According to DD-PBE0 on HSE06 geometries, the Au interstitial in GaN (gallium nitride) (charge +2, spin 1/2, about Cs symmetry, nucleus: Au with 2 N at 1.90 to 2.08 Å and 2 Ga at 2.33 to 2.42 Å, part of the defect, 1.9 Å from the atom with the most spin) (remark: transition-metal guests' couplings missed their lab check; the orbital term is left out, and may be large) has a ¹⁹⁷Au Fermi contact term a_iso of -63.1 MHz and a ¹⁹⁷Au anisotropic hyperfine coupling b (A_∥ = a + 2b) of -5.72 MHz.